Task: estimate the r2SCAN+rVV10 result for a bilayer of α-In2Se3 (fourfold side up) on α-In2Se3 (fourfold side down) with its upper layer shifted 1/6 of the cell's long diagonal from AbBcA AcBbA stacking (at -1% biaxial strain, sites lettered from the bottom, anions in capitals, AbBcA BaCcB is at 1/3) (remark: not checked against measurements; a layer's own planes slip at some shifts, so it may keep its form only by symmetry).
Answer: energy relative to AbBcA BaCcB stacking 53.75 meV per unit cell, interlayer spacing between the facing atomic planes 3.402 Å and electrostatic potential step (vacuum above minus below) 7.4 mV